Computed values

r²SCAN+U run on BaVCl3 (P21/m) finished: magnetic moment = 0.00 μB/atom
r²SCAN+rVV10 run on tetragonal GdFe2Ge2 (I4/mmm, no. 139) finished: largest atomic moment = 7.07 μB, magnetisation = 1.72 T, size of the spin polarisation at Fermi level = 3 %, lead of parallel spins over the best other order = 4 meV per magnetic atom